Simulation summary

orthorhombic Na2ZnGe (Cmcm) (+2.4% shear strain between [010] and [100]) was studied in r2SCAN meta-GGA (remark: doubtful), where its density of states within about 0.2 eV of the Fermi level equals 0.062 states/eV per atom.

Within MACE-MPA-0+D3(BJ) (machine-learned potential), chalcopyrite CuGaSe2 (I-42d) is found to have a lowest optical phonon at the zone centre (negative if imaginary) of 61.00 cm⁻¹.

trigonal HgZn3S3Se (P3m1) was studied in MACE-MPA-0 (machine-learned potential), where its elastic constant C44 equals 21.58 GPa.

Within MACE-MPA-0 (machine-learned potential), trigonal Ag2CdSn (P3m1) is found to have an energy of formation of 0.05 eV/atom.

trigonal NbMo2 (P-3m1) (+3.6% biaxial strain in the (0001) plane, other dimensions held) was studied in WC, where its computed band gap equals 0.00 eV.

trigonal Ga5AlAs6 (P31m) was studied in PET-OMat-S (machine-learned potential), where its energy of formation equals -0.35 eV/atom.

monoclinic RuCo2NiSi8 (C2/m) was studied in PET-OMat-S (machine-learned potential), where its volume equals 13.6 Å³/atom.

cubic ordered Mg0.75Zn0.25O (Pm-3m) was studied in rigid-ion Morse (force field), where its lowest optical phonon at the zone centre (negative if imaginary) equals 187.0 cm⁻¹.

tetragonal Pb2TiHfO6 (I4mm) was studied in DFT (PBE), where its energy of formation equals -2.45 eV/atom.

Within DFT (PBEsol), tetragonal HfZr2TiO8 (P-42m) (at 2.5 GPa) is found to have a change in volume of -1.043 %.

tetragonal MnCo (P4/mmm) (-3% biaxial strain in the (110) plane) was studied in DFT (PBE), where its density of states at the Fermi level equals 1.036 states/eV per atom, its mean Fermi velocity equals 3.838 10⁵ m/s, its spin polarisation near the Fermi level equals 41.08 % and its largest spin moment on one atom equals 0.975 μB.

Within DFT (PBE), orthorhombic La3NbO7 (Cmcm) (+3% biaxial strain in the (001) plane) is found to have a computed smallest direct gap of 3.119 eV.